Lu₃AlN in Pm3̄m / r²SCAN / magnetization M 0.0 μB per atom
CdInSbTe in R3m / r2SCAN+rVV10 / magnetization M 0.0 μB per atom
Ga7Al in Pm / r2SCAN+rVV10 / magnetization M 0.0 μB per atom
YNi₂Si₂ in I4/mmm / r²SCAN / magnetization M 0.0 μB per atom